r2SCAN meta-GGA run on RhSnPb (No. 32), superlattice period 2 + 2 finished: mean distance from Pb to its 4 nearest neighbours = 2.878 Å